Simulation summary

crystal & symmetry & case & theory & remark & result \\
\hline
C9Fe3O9Te2 & P-1 & at 1 GPa & r2SCAN+rVV10 & - & longest distance from Fe to its first shell of neighbours 1.781 Å; change in volume -6.810 % \\
Ti12FeCo3 & C2/m & -3% biaxial strain in the (001) plane & r2SCAN & - & longest distance from Fe to its first shell of neighbours 2.756 Å; strain normal to the (001) plane 2.933 % \\
Ni$_4$Pd$_4$Fe & #12 & -2% isotropic strain within the (100) plane & PBEsol & - & longest distance from Fe to its first shell of neighbours 2.655 Å; strain normal to the (100) plane 1.867 % \\
GaZn$_3$Ir$_2$Fe$_4$Ru$_2$Ti$_4$ & #42 & - & r2SCAN & doubtful & longest distance from Fe to its first shell of neighbours 2.653 Å \\